We ran r²SCAN+rVV10 on r²SCAN geometries on the recoil ejection of F from the surface of (100) face of silicon, 2×1 reconstructed and covered with one hydrogen per dimer atom, after gaining 0.8 HF units per square nanometer (T = 0 K, cell area A = 1.18 nm², outward recoil ⊥ surface, outermost F bound to 1 surface Si) (remark: the same calculation in r2SCAN missed its lab check on differences between elements' cohesive energies) and found that its rigid dissociation energy for loss of neutral F (no atoms relaxed) is 6.00 eV.
When the recoil ejection of Cl from the surface of H-passivated Si0.5Ge0.5(100)-2×1 (one H on every dimer atom) after an uptake of 0.8 HCl/nm² (T = 0 K, cell area A = 1.22 nm², outward recoil ⊥ surface, outermost Cl bound to 1 surface Si) is calculated with HSE06 on r²SCAN geometries (remark: not checked against measurements), the rigid dissociation energy for loss of neutral Cl (no atoms relaxed) is 4.17 eV.